Compound & Case & Theory & Remark & Result \\
\hline
O vacancy adjacent to the Si(001)/SiO₂ interface in model 3 & 4.2 Å deep in the a-SiO₂ layer measured from interface 1, bonded to 2 Si & HSE06 & one site in one model & total spin magnetization in charge state +1 1 μB; shortest Si···Si separation across the vacancy, charge state +1 4.51 Å; maximum on-site spin moment from Hirshfeld partitioning, on Si, charge state +1 0.67 μB \\
interfacial N dangling bond backed by three Ga, with F added, in Si₃N₄ on the polar faces of GaN & N-face GaN(0001̄)/Si₃N₄, interface no. 2, 1.1 Å on the GaN side & HSE06 & one site in one model; the passivant doesn't stay bonded at the defect; the defect moves or rebonds away from this site & total spin magnetization in charge state -2 0.00 μB; distance from the F atom to its nearest bonded neighbor, Si, in the -2 charge state 1.663 Å; intrinsic atomic orbital (IAO) partial charge of F in charge state -2 -0.52 e \\
an N vacancy near the interface of SiO2 on GaN(1-100) & 6.2 Å into the GaN from interface 1, at a site bonded to 4 Ga & HSE06 & one site in one model & total spin magnetization in charge state +2 1 μB; shortest Ga···Ga separation across the vacancy, charge state +2 3.47 Å; maximum on-site spin moment from Hirshfeld partitioning, on Ga, charge state +2 0.16 μB \\
single In adatom on a freestanding 1T-HfSe₂ monolayer & - & HSE06 & such sites, shapes and spins missed their lab check & spin magnetic moment per supercell, charge state +1 0.0 μB; d_NN(In–Se), q = +1 3.07 Å; height of indium above the surface atomic plane of the 2D layer (charge state +1) 2.17 Å; Bader charge of the In atom in charge state +1 0.76 e \\
oxygen interstitial close to the amorphous HfO₂/amorphous InGaZn₄O₇ interface & amorphous InGaZn₄O₇ layer, 0.5 Å away from interface 1, bonded to 2 oxygen when the charge is +2, and to 2 hafnium and 1 zinc when it is -2 & HSE06 & one site in one model; its depth differs with its charge & total spin magnetization in charge state +2 0.00 μB; nearest-neighbour distance of the O atom (O–O), q = +2 1.397 Å; intrinsic atomic orbital (IAO) partial charge of O in charge state +2 -0.01 e \\
one Br atom on free-standing graphene with a four-atom hole (one C and its three neighbours) whose 6 rim atoms each carry one H & TS geometry for crossing the membrane & r2SCAN+rVV10 & - & total magnetic moment 1 μB \\
interstitial hydrogen close to the interface of a-HfO₂ on 1L WS₂ & depth 0.4 Å in 1L-WS₂ (from interface 1), 1 O neighbours at q = +1, 1 Hf neighbours at q = -1 & HSE06+D3(BJ) & one site in one model & total spin magnetization in charge state 0 1 μB; distance from the H atom to its nearest bonded neighbor, S, in the 0 charge state 1.398 Å; intrinsic atomic orbital (IAO) partial charge of H in charge state 0 0.06 e; maximum on-site spin moment from Hirshfeld partitioning, on W, charge state 0 0.50 μB \\
Mn_i in amorphous Si₂N₂O & charge state q = 0, lowest-energy site per supercell, averaged over supercells & r2SCAN & a learned potential made the glass; the guest binds to a flaw of the glass in some cells & net spin moment 4.3 μB \\
Zn replacing Al near the interface of an amorphous Al₂O₃ layer on amorphous In₃GaZn₂O₈ & 1.2 Å deep in the a-Al₂O₃ layer measured from interface 2, bonded to 4 O & HSE06 & one site in one model & total spin magnetization in charge state +1 0.00 μB; distance from the Zn atom to its nearest bonded neighbor, O, in the +1 charge state 1.881 Å; intrinsic atomic orbital (IAO) partial charge of Zn in charge state +1 1.53 e \\
Se vacancy near the amorphous Al₂O₃/monolayer WSe₂ interface & 1.6 Å deep in single-layer WSe₂ (interface 1), W-coordinated site, CN = 3 & HSE06+D3(BJ) & one site in one model & total spin magnetization in charge state -1 1 μB; shortest W···W separation across the vacancy, charge state -1 2.97 Å; maximum on-site spin moment from Hirshfeld partitioning, on W, charge state -1 0.59 μB \\
Si_C near the 4H-SiC(0001)/Al₂O₃ interface & C-terminated (0001̄) 4H-SiC/Al₂O₃ interface 2, site 3.2 Å from it on the 4H-SiC side, bonded to 4 Si & HSE06 & one site in one model & total spin magnetization in charge state -1 1 μB; distance from the Si atom to its nearest bonded neighbor, C, in the -1 charge state 1.920 Å; intrinsic atomic orbital (IAO) partial charge of Si in charge state -1 0.06 e; maximum on-site spin moment from Hirshfeld partitioning, on Si, charge state -1 0.35 μB \\
Ge on Si's site near the interface of pseudomorphic Si0.75Ge0.25 on Si(001) & 2.0 Å deep on the Si side of interface 1, 4 Si bonds at the site & HSE06 & one site in one model & total spin magnetization in charge state 0 0.00 μB; distance from the Ge atom to its nearest bonded neighbor, Si, in the 0 charge state 2.392 Å; intrinsic atomic orbital (IAO) partial charge of Ge in charge state 0 -0.09 e \\
Nb replacing Hf near the interface of an amorphous HfO₂ layer on amorphous SiO₂ & 0.2 Å deep in the a-HfO₂ layer measured from interface 2, bonded to 7 O & HSE06 & one site in one model & total spin magnetization in charge state -4 1 μB; distance from the Nb atom to its nearest bonded neighbor, O, in the -4 charge state 2.118 Å; intrinsic atomic orbital (IAO) partial charge of Nb in charge state -4 0.83 e; maximum on-site spin moment from Hirshfeld partitioning, on Nb, charge state -4 0.77 μB \\
an N dangling bond (backed by two Al and one Ga) with Se in place of the N near the interface of SiO2 on the polar faces of Al0.25Ga0.75N & 1.0 Å into the Al0.25Ga0.75N from interface 2, the N face, (000-1), of Al0.25Ga0.75N against SiO2 & HSE06 & one site in one model & total spin magnetization in charge state +1 1 μB; distance from the Se atom to its nearest bonded neighbor, Al, in the +1 charge state 2.368 Å; intrinsic atomic orbital (IAO) partial charge of Se in charge state +1 0.11 e; maximum on-site spin moment from Hirshfeld partitioning, on Se, charge state +1 0.41 μB \\
near-interface Si dangling bond (three Si–O back bonds) in polar-face 4H-SiC/SiO₂ after S addition & 4.6 Å inside the amorphous SiO₂ layer from interface 1, which it forms with the Si face ((0001)) of 4H-SiC & HSE06 & one site in one model & total spin magnetization in charge state 0 1 μB; distance from the S atom to its nearest bonded neighbor, Si, in the 0 charge state 2.100 Å; intrinsic atomic orbital (IAO) partial charge of S in charge state 0 -0.20 e; maximum on-site spin moment from Hirshfeld partitioning, on S, charge state 0 0.81 μB \\
extra W atom in hydrogenated amorphous silicon carbide (SiC:H) with 42% H & q = 0, cell-to-cell mean & r2SCAN & the glass is a bond-switching model & net spin moment at the initial site of the migration path 0.0 μB; d_min(W–X), X = any atom, migration initial state 1.69 Å; glass strain energy at the initial minimum of the migration path 6.81 eV \\
O vacancy plus added NH near the interface between amorphous HfO₂ and the amorphous InGa₃Zn₂O₈ beneath it & 0.7 Å from interface 1 on the amorphous InGa₃Zn₂O₈ side & HSE06 & one site in one model; the passivant doesn't stay bonded at the defect; the defect moves or rebonds away from this site & total spin magnetization in charge state +6 0.00 μB \\
interstitial H near the interface of amorphous La2O3 on amorphous HfO2 & 0.7 Å into the amorphous La2O3 from interface 1, bonded to 1 O at charge +1, bonded to 1 Hf + 2 La at charge -1 & HSE06 & one site in one model; its depth differs with its charge & total spin magnetization in charge state +1 0.00 μB; distance from the H atom to its nearest bonded neighbor, O, in the +1 charge state 0.995 Å; intrinsic atomic orbital (IAO) partial charge of H in charge state +1 0.35 e \\
N_O-H complex near the a-Al₂O₃/a-InGa₃Zn₂O₈ interface & 2.5 Å from interface 1 on the amorphous InGa₃Zn₂O₈ side & HSE06 & one site in one model; the passivant doesn't stay bonded at the defect & total spin magnetization in charge state +2 0.00 μB \\
SiO₂ on Si₀.₇₅Ge₀.₂₅(001) coherently strained to Si & Si dangling bond (backed by two Si and one Ge, a centre of the Pb family) with Sb in place of the Si near the interface, depth in Si₀.₇₅Ge₀.₂₅ = 0.9 Å, relative to interface 1 & HSE06 & one site in one model & total spin magnetization in charge state 0 0.00 μB; distance from the Sb atom to its nearest bonded neighbor, Si, in the 0 charge state 2.530 Å; intrinsic atomic orbital (IAO) partial charge of Sb in charge state 0 0.07 e \\
O vacancy near the interface of ZrO₂/SiO₂ on the Si(001) substrate & 0.4 Å into the a-SiO₂ layer from interface 3, its second interface with ZrO₂, bonded to 1 Si and 2 Zr & HSE06 & one site in one model & total spin magnetization in charge state 0 0.00 μB; closest Si···Zr approach across the vacancy at charge state 0 2.95 Å \\
one Cl atom on free-standing monolayer h-BN, Stone–Wales defected & final site on arrival from beneath the relaxed defect, whose faces are inequivalent and one called upper & rev-vdW-DF2 on r2SCAN+rVV10 geometries & bonds of the sheet break open; new bonds form within the sheet; the atom heals the defect & total magnetic moment 1 μB \\
P_In defect near the interface between Al₂O₃ and In-terminated InP(001) & distance into InP from interface 1 of 0.4 Å, interface 1 being the upper (001) face of InP with cation termination, against Al₂O₃, neighbours 3 O + 2 P & HSE06 & one site in one model & total spin magnetization in charge state -2 0.00 μB; distance from the P atom to its nearest bonded neighbor, O, in the -2 charge state 1.735 Å; intrinsic atomic orbital (IAO) partial charge of P in charge state -2 0.42 e \\
one N atom on free-standing graphene with a divacancy whose 4 rim atoms each carry one H & where it lands & rev-vdW-DF2 on r2SCAN+rVV10 geometries & an electronic state is unsure & total magnetic moment 0.93 μB; μ_anti,max (PAW sphere) 0.11 μB; μ_max (PAW sphere) 0.40 μB \\